First-principles data

According to r²SCAN, Ti$_{2}$AgGa$_{4}$Al in P4/mmm, no. 123 has a net magnetic moment μ of 0.00 μB per atom. According to r2SCAN+U, BaLa$_{2}$O$_{4}$ in R-3m, no. 166 has a net magnetic moment μ of 0.00 μB per atom. According to r2SCAN+U, AlV$_{2}$O$_{2}$(BO$_{3}$) in Pbam, no. 55 has a net magnetic moment μ of 0.00 μB per atom. According to r²SCAN, Mg$_{8}$Si$_{7}$PoF$_{48}$ in P-1, no. 2 has a net magnetic moment μ of 0.00 μB per atom.